DFT results

Task: estimate the HSE06 result for the Nb_Hf–Si_Hf center in baddeleyite-type HfO2 (charge 0, spin 1/2, about C1 symmetry, nucleus: Nb with 7 O at 2.01 to 2.27 Å, part of the defect and with the most spin) (remark: not checked against measurements; the sign means little, as η is near 1).
Answer: quadrupole coupling eQVzz/h of ⁹³Nb -79.4 MHz and field-gradient asymmetry η 0.91